Simulation summary

Calculations on a Hf dopant on an Al site (Hf_Al) in ordered AlSb₀.₅As₀.₅ (No. 115) (an ordered alloy) with DD-RSH-CAM (remark: a further charge may be stable; this method missed its lab check) yield a highest stable charge state of 1 e and a lowest value of q among the stable charge states of 0.00 e.
Calculations on interstitial W in MgZn3Se4 (P-43m) (an ordered alloy) with DD-RSH-CAM (remark: a lower state may be missing; this method missed its lab check) yield a highest stable charge state of 3 e and a lowest value of q among the stable charge states of -1 e.
With DD-RSH-CAM, we obtain for a Ta dopant on a Mg site (Ta_Mg) in ordered Mg₀.₇₅Cd₀.₂₅Te (No. 215) (an ordered alloy) a highest stable charge state of 3 e and a lowest value of q among the stable charge states of -1 e.
With hybrid DFT (HSE06), we obtain for a Ta interstitial defect (Taᵢ) in normal spinel magnesium aluminium oxide (remark: a lower state may be missing; this method missed its lab check) a highest stable charge state of 5 e.
Calculations on a N interstitial defect (Nᵢ) in ordered ZnSe₀.₂₅S₀.₇₅ (No. 215) (an ordered alloy) with hybrid DFT (HSE06) (remark: a lower state may be missing; this method missed its lab check) yield a highest stable charge state of 1 e and a lowest value of q among the stable charge states of -1 e.